H interstitial near the amorphous SiO₂/monolayer MoS₂ interface, 0.4 Å from interface 1 on the monolayer MoS₂ side, q = +1: bonded to 1 O, q = -1: bonded to 1 S
functional: HSE06+D3(BJ)
remark: one site in one model; shallow levels aren't counted; its depth differs with its charge
stable charge state with the Fermi level at the VBM of monolayer MoS₂: 1 e
lowest-energy charge state when the Fermi level is at the conduction band edge of the MoS₂ monolayer: -1 e